Simulation summary

Task: estimate the r2SCAN molecular dynamics result for the recoil ejection of GeH2 from the surface of slab of Si$_{0.5}$Ge$_{0.5}$(100)-(2×1) with each dimer atom capped by a single H and HF subsequently added at an areal density of 3.3 nm⁻² (kick along the outward normal to the group GeH2 as a whole, which has 2 Ge-Si bonds to the surface and whose Ge lies 3.16 Å below the highest atom, 1.22 nm² cell at 0 K) (remark: not checked against measurements).
Answer: estimated residual outward kinetic energy of GeH$_{2}$ after escape, for a recoil energy of 6.368 eV 0.06 eV and estimated residual outward kinetic energy of GeH$_{2}$ after escape, for a recoil energy of 6.718 eV 0.41 eV